First-principles data

compound & space group & system & theory & free-carrier plasma energy [eV] \\
\hline
ThRh2Si2 & I4/mmm & - & r²SCAN, from the optical spectrum & 4.16 \\
Ag4VO4 & I-4 & - & r²SCAN+rVV10, from the optical spectrum & 1.94 \\
YCuAs2 & P4/nmm & - & r²SCAN, from the optical spectrum & 5.31 \\
Zr2Tl2Pb5C & P-3m1 & - & r²SCAN, from the optical spectrum & 5.54 \\
Ca3MgPd & Pm-3m & - & r²SCAN, from the optical spectrum & 4.15 \\
Ba2NbO4 & I4/mmm & wavelength: 633, thickness: 10 & PBEsol, from the optical spectrum & 3.22 \\
Ca4Bi3Sb & Pm-3m & - & r²SCAN, from the optical spectrum & 3.64 \\
Mg6PdAl2 & P-62m & - & r²SCAN, from the optical spectrum & 5.03 \\
KScBrCl2 & Cmcm & - & r²SCAN+rVV10, from the optical spectrum & 2.16 \\
TlSe & Fm-3m & - & r²SCAN, from the optical spectrum & 6.14 \\
Na2Zn & Pnma & - & r²SCAN+rVV10, from the optical spectrum & 4.77 \\
InMo6Se8 Chevrel phase & - & - & r²SCAN, from the optical spectrum & 1.43 \\